Calculated properties

Formula  Space group  System  Theory  Workfunction [eV]
Mg4Cu2Zn  R-3m  (0001) surface, 14.1 Å film  r2SCAN meta-GGA  3.34